Crystal	Case	Theory	Remark	Result
polar orthorhombic (Pca21) Hf0.5Zr0.5O2 with uncompensated vacancies on 3.12% of the O sites	stress-free, one quasi-random Hf16Zr16O62 cell, uniform polarization reversal with oxygen crossing the cation planes, through Pbcm	LDA	not checked against measurements	polarisation switching barrier 119.3 meV per formula unit; energy difference between the reversed and initial states at fixed dopant positions 1.6 meV per formula unit; half of the polarisation reversal 2P_s along the c-axis 64.6 μC/cm²
wurtzite-type GaN with zinc substituted on 16.7% and niobium on 8.33% of the cation sites	zero external stress, single Ga₃₆Zn₈Nb₄N₄₈ SQS cell, concerted ferroelectric switching via layered hexagonal geometry	LDA	not checked against measurements	polarisation switching barrier 357.6 meV per formula unit; energy difference between the reversed and initial states at fixed dopant positions 1.4 meV per formula unit; half of the polarisation reversal 2P_s along the c-axis 133.9 μC/cm²
polar orthorhombic (Pca21) ZrO2 with Gd on 6.25% of the cation sites and compensating vacancies on 1.56% of the O sites	(001) film at +2% biaxial strain, one quasi-random Zr30Gd2O63 cell, uniform polarization reversal through the tetragonal structure	r2SCAN+rVV10	not checked against measurements; the tetragonal structure is no minimum here, so the path may pass by others	polarisation switching barrier 25.5 meV per formula unit; energy difference between the reversed and initial states at fixed dopant positions 12.7 meV per formula unit; half of the polarisation reversal 2P_s along the c-axis 41.1 μC/cm²
polar orthorhombic (Pca21) HfO₂ with Lu on 12.5% of the cation sites and compensating vacancies on 3.12% of the O sites	unstressed, one Hf₂₈Lu₄O₆₂ SQS, +P to −P along the lowest unconstrained path located, 32 f.u. switched	LDA	not checked against measurements	polarisation switching barrier 28.8 meV per formula unit
polar orthorhombic (Pca21) HfO2 with Lu on 18.8% of the cation sites and compensating vacancies on 4.69% of the O sites	stress-free, one quasi-random Hf26Lu6O61 cell, uniform polarization reversal with the polar and spacer layers swapping roles	r2SCAN+rVV10	not checked against measurements; the polar phase is strongly distorted; a more distorted form of the stress-free polar phase is lower	polarisation switching barrier 68.1 meV per formula unit; energy difference between the reversed and initial states at fixed dopant positions 66.0 meV per formula unit; half of the polarisation reversal 2P_s along the c-axis 34.5 μC/cm²
polar orthorhombic (Pca21) Hf₀.₅Zr₀.₅O₂ with Mn on 6.25% of the cation sites and compensating vacancies on 3.12% of the O sites	zero stress, one Hf₁₅Zr₁₅Mn₂O₆₂ SQS supercell, coherent switching path through the t-phase	r2SCAN+rVV10	not checked against measurements	polarisation switching barrier 43.6 meV per formula unit; energy difference between the reversed and initial states at fixed dopant positions 23.7 meV per formula unit; half of the polarisation reversal 2P_s along the c-axis 45.9 μC/cm²
wurtzite GaN doped with 8.33% Y on the cation sites	zero external stress, single Ga₄₄Y₄N₄₈ SQS cell, concerted ferroelectric switching via layered hexagonal geometry	LDA	not checked against measurements	polarisation switching barrier 406.8 meV per formula unit; energy difference between the reversed and initial states at fixed dopant positions 0.3 meV per formula unit
polar orthorhombic (Pca21) ZrO2 with Y on 6.25% of the cation sites and compensating vacancies on 1.56% of the O sites	(111) film at +2% biaxial strain, one quasi-random Zr30Y2O63 cell, uniform polarization reversal with oxygen crossing the cation planes, through Pbcm	PBEsol	not checked against measurements	polarisation switching barrier 149.3 meV per formula unit; energy difference between the reversed and initial states at fixed dopant positions -2.8 meV per formula unit; half of the polarisation reversal 2P_s along the c-axis 70.4 μC/cm²
polar Pca2₁ phase of ZrO₂ with 12.5 cat.% La and compensating vacancies on 3.12% of O sites, the La filling adjacent cation planes perpendicular to b in turn	zero stress, Zr₂₈La₄O₆₂ supercell, homogeneous switching with the polar and spacer layers exchanging roles	r2SCAN+rVV10	not checked against measurements	polarisation switching barrier 38.9 meV per formula unit; energy difference between the reversed and initial states at fixed dopant positions 31.1 meV per formula unit; half of the polarisation reversal 2P_s along the c-axis 37.9 μC/cm²
polar orthorhombic (Pca21) Hf0.5Zr0.5O2 with S on 3.12% of the anion sites	unstressed, one Hf₁₆Zr₁₆O₆₂S₂ SQS, +P to −P along the lowest unconstrained path located, 32 f.u. switched	r2SCAN+rVV10	not checked against measurements	polarisation switching barrier 38.0 meV per formula unit
polar orthorhombic (Pca21) Hf₀.₅Zr₀.₅O₂ with Be on 6.25% of the cation sites and compensating vacancies on 3.12% of the O sites	unstressed, one Hf₁₅Zr₁₅Be₂O₆₂ SQS, +P to −P along the lowest unconstrained path located, 32 f.u. switched	r2SCAN+rVV10	not checked against measurements; the saddle is unconfirmed; may be too low	polarisation switching barrier 89.5 meV per formula unit
wurtzite ZnO doped with 33.3% Mg on the cation sites	0% biaxially strained (0001) film, disorder represented by a single Zn₃₂Mg₁₆O₄₈ SQS, concerted polarization flip through the flat-layered hexagonal structure	r2SCAN+rVV10	not checked against measurements	polarisation switching barrier 201.1 meV per formula unit; energy difference between the reversed and initial states at fixed dopant positions -0.1 meV per formula unit